Crystal	Space group	System	Functional	Remark	Result
amorphous ternary oxide containing indium and gallium in a mole ratio of 3 to 1	-	In atom (bonded to 6 O; to 5 O without the defect; 3.59 Å from the defect) at an O vacancy holding one H (charge +1; as H on metal; the missing O was bonded to 4 In; nearest metals In at 1.9 Å, In at 2.3 Å, In at 2.6 Å, In at 2.8 Å and In at 3.3 Å)	HSE06 on r2SCAN geometries	such values missed their lab check, which had only other elements; a learned potential made the glass	QCC C_Q for In-115 247 MHz
ferroelectric orthorhombic HfO$_2$	-	$\mathrm{Ti_{Hf}}$–$\mathrm{H_{i}}$ complex, charge -3, spin 1, about C1 symmetry, nucleus: H with 2 Hf at 1.96 to 1.97 Å and 2 O at 2.15 to 2.17 Å, part of the defect, 2.62 Å from the atom with the most spin	HSE06	the electron may be partly the host's own	¹H isotropic hyperfine coupling constant -1.23 MHz; T(¹H) (A∥ = A$_{iso}$ + 2T) 4.30 MHz; spin density integrated over the atom's Voronoi cell 0.021 electrons; spin-up minus spin-down s occupation in the atom's PAW sphere -0.001 electrons
aluminum substituted for nickel at the (111) twin boundary in MnP-structured NiSi	-	1 solute atom per 1.14 nm²	RPBE	not checked against measurements; the cut leaves faces that lie above the crystal's plain ones	Δ(2γ_int) per solute atom in the Rice-Wang model, solute at its most stable site on either fracture surface (negative = embrittling) -0.86 eV
TiSi$_2$	Cmcm	point defect $\mathrm{Ar_{i}}$, a further low-energy defect structure, host Si dislodged to an off-lattice position by Ar taking its site, 2 Ti and 7 Si around the Ar atom, which lies 0.69 Å from the closest ideal Si site	r2SCAN	not checked against measurements; the lowest interstitial has a host atom off its site, which may take a high barrier to reach; the small cell strains the interstitial, raising its energy	energy above the r2SCAN ground-state configuration (Ar coordinated by 2 Ti and 7 Si, host Si displaced from its lattice position, ZPE not included) 0.09 eV
InGaZnO$_4$ with an amorphous structure	-	reaction Zn-O + NH3 → Zn-NH2 + H-O of one molecule with one Zn-O bond, lowest obtained in a survey of bonds of the same type	r2SCAN+rVV10	this method missed its lab check on reaction energies; a learned potential made the glass; the search is unsure in glasses with a metal; the attacked bond doesn't fully break	E(product) − E(empty glass) − E(free molecule) -0.43 eV
the gas-phase reaction [InMe2(OAc)]2 → 2 InMe2(OAc)	-	-	a collision-limit estimate on PBE0-D3(BJ)	not checked against measurements	upper-limit estimate of log10(k$_∞$ / s⁻¹) at T = 200 °C 10.4; upper-limit estimate of log10(k$_∞$ / s⁻¹) at T = 300 °C 12.0
a-InGaZnO (In:Ga:Zn = 3:1:1)	-	12 non-hydroxyl O atoms (those within 4 Å of the defect) at interstitial H (charge +1; as a hydroxyl; nearest metals In at 2.4 Å, Zn at 2.6 Å, In at 2.6 Å, In at 2.9 Å and Ga at 3.0 Å)	r2SCAN	not checked against measurements; a learned potential made the glass; without the cell's charged background, about 0.2 eV higher per unit of positive charge	average O 1s XPS binding-energy shift (initial-state approximation, referenced to the same atoms without the defect) 0.09 eV
Si0.5Ge0.5(100), with OH on each dimer's Si and H on its Ge, on alternate sides of the row	-	F atom (bonded to Si of the surface; F-surface Si 1.61 Å; one of 2 alike) of reacted ClF3 (split into Cl (on Si) and 3 × F (on Si)), coverage 0.82 per nm²	r2SCAN on r2SCAN+rVV10 geometries	one random arrangement of the alloy; other products may be lower	Bader effective charge of fluorine in the ground state -0.85 e; final-state Bader charge of F, including the core-hole charge -0.07 e; screening electrons gained by the adsorbate with the core hole (Bader count, which overstates charge transfer) 0.21; highest minus lowest initial-state F 1s core-level shift (CLS) among like atoms 0.23 eV
amorphous SiO2 with 4.1 OH per nm²	-	band of the N-C stretch of CH2 bonded to C and N (mixed with the N-C stretch of CH3 bonded to N; one mode per cell) at the reacting site after the step (O)2Hf(NEtMe)2* + H2O → (O)2Hf(NEtMe)(OH)* + HNEtMe (earlier: Hf(NEtMe)4 binds at O-H and loses NEtMe as HNEtMe, then the grafted group loses NEtMe as HNEtMe to another O-H), 1.5 nm² cell	PBEsol	not checked against measurements; one small patch, and a learned potential made the glass; the product may have lower forms	I$_{IR}$ per cell (E ⊥ surface) 0.8 km/mol
the reaction Ni(EtCp)2* → Ni(EtCp)* + (EtCp)* on Ni(111)	-	-	RPBE//rev-vdW-DF2	this method puts whole depositions too far uphill	reaction energy with each species adsorbed separately -1.42 eV
reactant complex of the gas-phase ligand exchange Al(CH3)2Cl + Si(CH3)3(N(CH3)2) → Al(N(CH3)2)(CH3)2 + SiCl(CH3)3	-	spin multiplicity 1	PW6B95-D3(BJ)//ωB97X-D3(BJ)	not checked against measurements	298 K enthalpy referenced to the isolated reactants -120.1 kJ/mol
amorphous ternary oxide containing indium and zinc in a mole ratio of 1 to 2	-	O atom (bonded to 3 In and 1 Zn; 3.14 Å from the defect) at interstitial H (charge -1; as H on metal; nearest metals Zn at 1.6 Å, Zn at 1.8 Å, Zn at 2.5 Å, In at 2.9 Å and Zn at 3.3 Å)	r2SCAN	not checked against measurements; a learned potential made the glass; usually not the lowest form at this charge; without the cell's charged background, about 0.2 eV higher per unit of positive charge; with the core hole its sign may differ	O 1s BE shift (initial state only) vs. mean O BE of the defect-free film 0.04 eV; initial-state O 1s core-level shift (CLS) from the same atom's binding energy in the pristine structure 0.08 eV